First-principles data

monoclinic CuZn3W4O16 (P2, No. 3)
functional: DFT (r2SCAN)
enthalpy of formation: -2.05 eV per atom